With r2SCAN, we obtain for the (001) surface of Zr6NbRh5 (Immm) (13.7 Å film) a mean density of states in a window of roughly ±0.2 eV centred on EF of 0.709 states/eV per atom.

Calculations on a (11-20)-oriented surface of NiAs-type ScTe (6.1 Å thick layer) with HSE06 yield a mean density of states in a window of roughly ±0.2 eV centred on EF of 0.449 states/eV per atom.

With vdW-DF3-opt1, we obtain for a (10-11)-oriented surface of MoPd4 (#166) (9.5 Å thick layer) (remark: doubtful) a mean density of states in a window of roughly ±0.2 eV centred on EF of 1.340 states/eV per atom.

Calculations on Ir3Ti (#194) with LDA yield a mean density of states in a window of roughly ±0.2 eV centred on EF of 0.873 states/eV per atom.

With SG4, we obtain for a (100)-oriented film of CaMgPd (thickness ~14 Å, In replacing the outermost Mg atoms) (remark: doubtful) a mean density of states in a window of roughly ±0.2 eV centred on EF of 0.420 states/eV per atom.

Calculations on a (001)-oriented surface of Hf5Ru6Ta (#71) (6.8 Å thick layer) with HSE06 yield a mean density of states in a window of roughly ±0.2 eV centred on EF of 0.487 states/eV per atom.

Calculations on a (100)-oriented surface of AuCu2Zn (#119) (5.6 Å thick layer) with r2SCAN yield a mean density of states in a window of roughly ±0.2 eV centred on EF of 0.306 states/eV per atom.

Calculations on the (110) surface of IrGaGe2 (Cmcm) (7.1 Å film) with BLYP yield a mean density of states in a window of roughly ±0.2 eV centred on EF of 0.398 states/eV per atom.

With HSE06, we obtain for a (10-10)-oriented surface of BaCa3Pd (#194) (14.1 Å thick layer) a mean density of states in a window of roughly ±0.2 eV centred on EF of 0.723 states/eV per atom.

Calculations on a 2D slab of Ni2S3Ta (#11) (2 layers thick) with r2SCAN+D3(BJ) yield a mean density of states in a window of roughly ±0.2 eV centred on EF of 0.650 states/eV per atom.

With r2SCAN+D3(BJ)-ATM, we obtain for a (10-11)-oriented surface of Hf2Mg2Pt3 (#166) (7.8 Å thick layer) a mean density of states in a window of roughly ±0.2 eV centred on EF of 0.432 states/eV per atom.

With HSE06, we obtain for Sn2V (#140) a mean density of states in a window of roughly ±0.2 eV centred on EF of 0.503 states/eV per atom.

With HSE06, we obtain for the (10-10) surface of Y2ZrN3 (P-3m1) (5.8 Å film) a mean density of states in a window of roughly ±0.2 eV centred on EF of 0.266 states/eV per atom.

Calculations on a (110)-oriented surface of AuMgSr2 (#123) (13.4 Å thick layer) with LDA (remark: doubtful) yield a mean density of states in a window of roughly ±0.2 eV centred on EF of 0.884 states/eV per atom.

Calculations on a (11-20)-oriented surface of InSn (#187) (14.6 Å thick layer) with HSE06 yield a mean density of states in a window of roughly ±0.2 eV centred on EF of 0.460 states/eV per atom.

Calculations on a (10-10)-oriented surface of Al2Ga3Y (#164) (3.9 Å thick layer) with HSE12 (remark: doubtful) yield a mean density of states in a window of roughly ±0.2 eV centred on EF of 0.295 states/eV per atom.

Calculations on a (100)-oriented surface of Hf2RuSi2 (#127) (18.8 Å thick layer) with PBEsol yield a mean density of states in a window of roughly ±0.2 eV centred on EF of 0.498 states/eV per atom.

Calculations on a (110)-oriented surface of Al3Fe2Ir (#123) (6.2 Å thick layer) with mBEEF yield a mean density of states in a window of roughly ±0.2 eV centred on EF of 0.600 states/eV per atom, a spin polarisation near the Fermi level of -35.70 % and a maximum local spin moment of 2.269 μ_B.

With r2SCAN+D3(BJ), we obtain for a (110)-oriented surface of BiCa (#123) (5.2 Å thick layer) a mean density of states in a window of roughly ±0.2 eV centred on EF of 0.963 states/eV per atom.

Calculations on a (101)-oriented surface of Nb5Te4 (#87) (10.3 Å thick layer) with PBEsol yield a mean density of states in a window of roughly ±0.2 eV centred on EF of 0.695 states/eV per atom.

Calculations on a (001)-oriented surface of Al2Ir (#63) (23.1 Å thick layer) with r2SCAN yield a mean density of states in a window of roughly ±0.2 eV centred on EF of 0.241 states/eV per atom.

With PBEsol, we obtain for a (100)-oriented surface of LaO3Yb (#62) (6.0 Å thick layer) a mean density of states in a window of roughly ±0.2 eV centred on EF of 2.717 states/eV per atom.

Calculations on a (10-10)-oriented surface of AgPd2Sn2 (#164) (3.9 Å thick layer) with r2SCAN yield a mean density of states in a window of roughly ±0.2 eV centred on EF of 0.488 states/eV per atom.

With r2SCAN, we obtain for a (10-10)-oriented surface of Cu2Hf3PtZn3 (#189) (11.8 Å thick layer) a mean density of states in a window of roughly ±0.2 eV centred on EF of 0.797 states/eV per atom.